DFT results

DFT (r2SCAN) predicts that ordered Ga₀.₅Al₀.₅S in I4/mcm, no. 140 has an electron effective mass of 0.28 m_e.
DFT (r2SCAN) predicts that SbInO₃ in Cm, no. 8 has an electron effective mass of 0.47 m_e.